{"compound": "hydroxylated rutile SnO2(110), 4.7 OH_t and 4.7 OH_b per nm²", "system": "C atom (in C2H5Ga; bonded to 3 H and C) of the adsorbed product of the step O-H* + O-GaEt2* → (O)2GaEt* + C2H6 (earlier: GaEt3 binds at O-H and loses Et as C2H6), coverage 0.78 per nm²", "method": "r2SCAN ΔSCF on r2SCAN+rVV10 geometries", "remark": "not checked against measurements; the product may have lower forms", "core-level C 1s binding-energy shift (relative to C bonded to 3 H and C in gaseous GaEt3) [eV]": -0.74, "initial-state part of the C 1s shift (relative to C bonded to 3 H and C in gaseous GaEt3) [eV]": 0.22, "final-state (screening) part of the C 1s shift (relative to C bonded to 3 H and C in gaseous GaEt3) [eV]": -0.96}
{"compound": "(101) face of alpha-cristobalite SiO2 carrying 4.9 hydroxyls per square nanometre as single silanols", "system": "C atom (in C8H22HfN3; bonded to 2 H, N and C; one of 4 alike) of the adsorbed product of the step O-Hf(NEt2)3* + NH3 → O-Hf(NH2)(NEt2)2* + HNEt2 (earlier: Hf(NEt2)4 binds at O-H and loses NEt2 as HNEt2), coverage 0.61 per nm²", "method": "r2SCAN ΔSCF on r2SCAN+rVV10 geometries", "remark": "not checked against measurements; the product may have lower forms", "core-level C 1s binding-energy shift (relative to C bonded to 2 H, N and C in gaseous Hf(NEt2)4, a mean over 8 such atoms) [eV]": 0.08, "initial-state part of the C 1s shift (relative to C bonded to 2 H, N and C in gaseous Hf(NEt2)4, a mean over 8 such atoms) [eV]": 0.41, "final-state (screening) part of the C 1s shift (relative to C bonded to 2 H, N and C in gaseous Hf(NEt2)4, a mean over 8 such atoms) [eV]": -0.33}
{"compound": "clean (101)-oriented anatase-type TiO2 surface", "system": "C atom (bonded to 3 H and Al; C-Al 1.95 Å) of intact adsorbed AlMe2Cl, coverage 0.86 per nm²", "method": "r2SCAN ΔSCF on r2SCAN+rVV10 geometries", "remark": "not checked against measurements", "core-level C 1s binding-energy shift (relative to C bonded to 3 H and Al in gaseous AlMe2Cl) [eV]": -1.64, "initial-state part of the C 1s shift (relative to C bonded to 3 H and Al in gaseous AlMe2Cl) [eV]": -0.58, "final-state (screening) part of the C 1s shift (relative to C bonded to 3 H and Al in gaseous AlMe2Cl) [eV]": -1.06}
{"compound": "F-terminated m-HfO2(-111) (18.3 F nm⁻²)", "system": "C atom (bonded to H, N and 2 C; one of 2 alike) of intact adsorbed SiH3(NiPr2), coverage 0.76 per nm²", "method": "HSE06 ΔSCF on r2SCAN+rVV10 geometries", "remark": "not checked against measurements; the surface is metastable, as it has a lower form; a bond of the surface opens", "core-level C 1s binding-energy shift (relative to C bonded to H, N and 2 C in gaseous SiH3(NiPr2)) [eV]": 0.01}
{"compound": "bare (0001) β-Si3N4", "system": "C atom (in C4F5; bonded to F and 2 C, and to N of the surface) of reacted octafluorocyclobutane (split into C4F5 (on N and Si) and 3 × F (on Si)), coverage 0.67 per nm²", "method": "HSE06 ΔSCF on r2SCAN+rVV10 geometries", "remark": "not checked against measurements; the surface is metastable, as it has a lower form; other products may be lower", "core-level C 1s binding-energy shift (relative to C bonded to 2 F and 2 C in gaseous C4F8) [eV]": -2.09}
{"compound": "pristine ruthenium (0001) substrate", "system": "C atom (in CH3; bonded to 3 H, and to 3 Ru of the surface) of reacted SiMe3(NHSiMe3) (split into C5H16NSi2 (on Ru) and CH3 (on Ru)), coverage 0.99 per nm²", "method": "RPBE ΔSCF on r2SCAN+rVV10 geometries", "remark": "not checked against measurements; other products may be lower", "core-level C 1s binding-energy shift (relative to C bonded to 3 H and Si in gaseous SiMe3(NHSiMe3), after adding the adsorbate-free surface's work function) [eV]": -0.10}
{"compound": "bare (010) β-Ga2O3", "system": "C atom (bonded to H and 2 C) of intact adsorbed hexafluoroacetylacetone (enol), coverage 0.73 per nm²", "method": "HSE06 ΔSCF on r2SCAN+rVV10 geometries", "remark": "not checked against measurements; the surface is metastable, as it has a lower form; at best metastable, as a reacted form is lower; a bond of the surface opens", "core-level C 1s binding-energy shift (relative to C bonded to H and 2 C in gaseous Hhfac) [eV]": -0.91}
{"compound": "bare alpha-Al2O3 (0001)", "system": "C atom (bonded to H and 2 C; one of 5 alike) of intact adsorbed aniline, coverage 0.73 per nm²", "method": "PBEsol ΔSCF on r2SCAN+rVV10 geometries", "remark": "not checked against measurements", "core-level C 1s binding-energy shift (relative to C bonded to H and 2 C in gaseous aniline, a mean over 5 such atoms) [eV]": 0.77}
{"compound": "GaAs(100)-(2×2), ending in As dimers with one H each", "system": "C atom (in C5H16NSi, which has no bond to the surface; bonded to 3 H and Si; C-Si 1.85 Å; one of 2 alike) of reacted SiMe3(NMe2) (turned into C5H16NSi (with H from the slab, with no bond to the surface)), coverage 0.78 per nm²", "method": "HSE06 ΔSCF on r2SCAN+rVV10 geometries", "remark": "not checked against measurements; other products may be lower", "core-level C 1s binding-energy shift (relative to C bonded to 3 H and Si in gaseous SiMe3(NMe2)) [eV]": 0.13}
{"compound": "pristine molybdenum (110) substrate", "system": "C atom (bonded to 3 H and C; C-C 1.51 Å; one of 3 alike) of intact adsorbed Hf(OEt)4, coverage 0.65 per nm²", "method": "RPBE ΔSCF on r2SCAN+rVV10 geometries", "remark": "not checked against measurements; a charge-transfer final state, so the main line may lie higher", "core-level C 1s binding-energy shift (relative to C bonded to 3 H and C in gaseous Hf(OEt)4, after adding the adsorbate-free surface's work function) [eV]": -0.44}
{"compound": "Si(100)-(2×1) with two F atoms per dimer, one at each end", "system": "C atom (in C5H5N; bonded to H and 2 C; one of 3 alike) of reacted pyridine (inserted into a surface Si-Si bond), coverage 0.85 per nm²", "method": "HSE06 ΔSCF on r2SCAN+rVV10 geometries", "remark": "not checked against measurements; other products may be lower", "core-level C 1s binding-energy shift (relative to C bonded to H and 2 C in gaseous pyridine, a mean over 3 such atoms) [eV]": -0.64}
{"compound": "pristine tungsten (110) substrate", "system": "C atom (bonded to 3 H and N; one of 2 alike) of intact adsorbed HNMe2, coverage 0.88 per nm²", "method": "r2SCAN ΔSCF on r2SCAN+rVV10 geometries", "remark": "not checked against measurements", "core-level C 1s binding-energy shift (relative to C bonded to 3 H and N in gaseous HNMe2, after adding the adsorbate-free surface's work function) [eV]": -0.73, "initial-state part of the C 1s shift (relative to C bonded to 3 H and N in gaseous HNMe2, after adding the adsorbate-free surface's work function) [eV]": 1.82, "final-state (screening) part of the C 1s shift (relative to C bonded to 3 H and N in gaseous HNMe2, after adding the adsorbate-free surface's work function) [eV]": -2.55}
{"compound": "adsorbate-free (111) surface of CoSi2 with Si/Co/Si as its top three atomic layers", "system": "C atom (bonded to 3 H and N; one of 8 alike) of intact adsorbed Hf(NMe2)4, coverage 0.91 per nm²", "method": "RPBE ΔSCF on r2SCAN+rVV10 geometries", "remark": "not checked against measurements", "core-level C 1s binding-energy shift (relative to C bonded to 3 H and N in gaseous Hf(NMe2)4, a mean over 8 such atoms, after adding the adsorbate-free surface's work function) [eV]": -0.36}
{"compound": "amorphous InGaZnO4 with 6.9 OH groups/nm²", "system": "C atom (bonded to 3 F and C; one of 2 alike) of intact adsorbed hexafluoroacetylacetone (enol), coverage 0.86 per nm²", "method": "HSE06 ΔSCF on r2SCAN+rVV10 geometries", "remark": "not checked against measurements; one small patch, and a learned potential made the glass; the surface is metastable, as it has a lower form; at best metastable, as a reacted form is lower; a bond of the surface opens", "core-level C 1s binding-energy shift (relative to C bonded to 3 F and C in gaseous Hhfac, a mean over 2 such atoms) [eV]": -1.66}
{"compound": "clean GaN(10-10) slab", "system": "C atom (bonded to 2 H and C, and to Ga of the surface) of intact adsorbed C2H4, coverage 1.01 per nm²", "method": "r2SCAN ΔSCF on r2SCAN+rVV10 geometries", "remark": "not checked against measurements", "core-level C 1s binding-energy shift (relative to C bonded to 2 H and C in gaseous C2H4) [eV]": -2.36, "initial-state part of the C 1s shift (relative to C bonded to 2 H and C in gaseous C2H4) [eV]": -0.14, "final-state (screening) part of the C 1s shift (relative to C bonded to 2 H and C in gaseous C2H4) [eV]": -2.22}
{"compound": "bixbyite (Ia-3) In2O3 with a hydroxylated (111) face carrying bridging OH at an areal density of 3.4 nm⁻²", "system": "C atom (in C6H18HfN3; bonded to 3 H and N; one of 6 alike) of the adsorbed product of the step O-H* + Hf(NMe2)4 → O-Hf(NMe2)3* + HNMe2, coverage 0.56 per nm²", "method": "HSE06 ΔSCF on r2SCAN+rVV10 geometries", "remark": "not checked against measurements; the product may have lower forms", "core-level C 1s binding-energy shift (relative to C bonded to 3 H and N in gaseous Hf(NMe2)4, a mean over 8 such atoms) [eV]": -1.37}